Within HSE06 on r²SCAN geometries, an O atom (bonded to 1 In and 2 Ga; 2.79 Å from the defect) at an O vacancy holding two H (charge 0; as two H on metals; the missing O was bonded to 1 In and 3 Ga; nearest metals Ga at 2.1 Å, Ga at 2.1 Å, In at 2.3 Å, Ga at 2.8 Å and In at 3.5 Å) in amorphous InGaO_x (In/Ga = 1/5) (remark: such values missed their lab check; a learned potential made the glass) is found to have a quadrupole coupling C_Q of ¹⁷O of 5.76 MHz.
An O atom (bonded to 2 In and 1 Ga; 3.01 Å from the defect) at interstitial H (charge +1; as a hydroxyl; nearest metals Ga at 2.4 Å, Ga at 2.7 Å, In at 2.8 Å, Ga at 3.1 Å and Ga at 3.4 Å) in amorphous 3:2:1 indium-gallium-zinc oxide was studied in LAK on r²SCAN geometries (remark: such values missed their lab check; a learned potential made the glass), where its quadrupole coupling C_Q of ¹⁷O equals 4.86 MHz.
Within HSE06 on r²SCAN geometries, a Ga atom (bonded to 4 O; 3.96 Å from the defect) at interstitial H (charge -1; as a hydroxyl; nearest metals Zn at 2.4 Å, Zn at 2.4 Å, Ga at 2.6 Å, In at 2.9 Å and In at 3.5 Å) in InGaZnO4 (amorphous, low density, 5.24 g/cm³) (remark: such values missed their lab check; a learned potential made the glass; it may ionize in a larger cell; metals trap two of the electrons, and in HSE06 such forms are almost never as stable as charge +1) is found to have a quadrupole coupling C_Q of ⁷¹Ga of -14.0 MHz.
one Cu atom on free-standing pristine monolayer h-BN, at 6% biaxial tension was studied in HSE06+rVV10 on r²SCAN+rVV10 geometries (remark: not checked against measurements), where its barrier to pass through the sheet from where it lands equals 3.98 eV.
the gas-phase reaction SiMe(OMe)3 + HF → SiF(OMe)3 + CH4 was studied in r²SCAN-D4//PBE0-D3(BJ) (remark: not checked against measurements; the barrier from the reactants' complex may be much higher), where its activation enthalpy at 298 K (one step, from separated reactants) equals 114.4 kJ/mol.
The reaction TaCl5 → TaCl4* + Cl* at a full inhibitor layer of butanethiol (bound by BuSH → C4H9* + S* + ½ H2; 2.7 per nm²), less one molecule per cell, on W(110) (clean surface) (A = 1.48 nm² per cell) was studied in optB88-vdW//r²SCAN+rVV10 (remark: not checked against measurements; the inhibitors move aside, over an unknown barrier), where its reaction energy (from the separated reactants to the adsorbed products) equals -2.73 eV.
aqueous-phase HF2⁻ attack cleaving the Si–O linkage of a SiF3-OB(OH)2 cluster representing borosilicate glass (3 extra explicit H2O, [etchant] = 1 M, second alternative to the lowest path found, associative) was studied in PBE0-D3(BJ)/SMD//B3LYP-D4 (remark: this method missed its lab check; rough, as a constrained structure stands in for a saddle), where its Gibbs energy barrier at 25 °C (largest rise from the reactants or any minimum reached first) equals 26.6 kJ/mol.
Within ωB97M-V//ωB97X-D3(BJ), the gas-phase dissociation ZrF4(CO)⁺ (in loosely held pieces) → ZrF4 + CO⁺ (remark: not checked against measurements; DFT may falsely share the charge between the ion's pieces) is found to have a dissociation energy at 0 K of 2.23 eV.
The reaction Si-CH3 + CH3OH → Si-OCH3 + CH4 of one molecule with one Si-CH3 bond in amorphous hydrogenated silicon carbonitride (a-SiCN:H) containing 39 at.% hydrogen (Si36N22C28H54 model) (a single typical 1.86 Å bond between the attacked Si (bound to 3 N, 1 C) and the leaving C (bound to 3 H, 1 Si, angles to the bond 109°, 112°, 113°)) was studied in rev-vdW-DF2 on r²SCAN+rVV10 geometries (remark: barely checked against measurements; the glass is a bond-switching model; probably about 0.2 eV too low, to judge by coupled cluster on molecules), where its transition-state energy (relative to the free gas and the empty glass) equals 1.71 eV and its activation barrier (from the molecule's lowest state beside the bond) equals 2.28 eV.
Within transition-state theory with Eckart tunneling on CCSD(T)//ωB97X-D3(BJ), the gas-phase oxidative addition of CH3CH2I to Ru(CO)3 to form Ru(C2H5)I(CO)3 (remark: the same calculation in ωB97M-V missed its lab check on rates; a lower saddle may exist; part of the path wasn't followed, so the barrier may be higher; overstated, as the saddle lies below the reactants; may be far slower at low pressure; backside and radical paths weren't searched; its basis overbinds saddles with such heavy atoms, so the barrier is probably too low) is found to have a log10 of the rate constant in cm³ molecule⁻¹ s⁻¹ (100 °C, high-pressure limit) of -9.6, a log10 of the rate constant in cm³ molecule⁻¹ s⁻¹ (200 °C, high-pressure limit) of -9.6, a log10 of the rate constant in cm³ molecule⁻¹ s⁻¹ (300 °C, high-pressure limit) of -9.5 and a log10 of the rate constant in cm³ molecule⁻¹ s⁻¹ (400 °C, high-pressure limit) of -9.6.
SrTiO3 with the perovskite structure ((111) film clamped to the lattice of SrRuO3, space group Cc, pseudocubic axes a ≤ b ≤ c) was studied in PBEsol on r²SCAN+rVV10 geometries (remark: not checked against measurements), where its mean Born effective charge of Sr along a equals 2.55 e, its mean Born effective charge of Sr along b equals 2.55 e, its mean Born effective charge of Sr along c equals 2.55 e, its mean Born effective charge of Ti along a equals 7.12 e, its mean Born effective charge of Ti along b equals 7.11 e and its mean Born effective charge of Ti along c equals 7.11 e.
the transition state of the gas-phase ligand exchange MoF6 + SiCl4 → MoClF5 + SiCl3F (singlet path) was studied in ωB97X-D3(BJ), where its Mo-F distance (breaking bond) equals 2.19 Å, its Mo-F Mayer bond order (breaking bond) equals 0.33, its Si-Cl distance (breaking bond) equals 2.33 Å, its Si-Cl Mayer bond order (breaking bond) equals 0.62, its Mo-Cl distance (forming bond) equals 2.49 Å and its Mo-Cl Mayer bond order (forming bond) equals 0.78.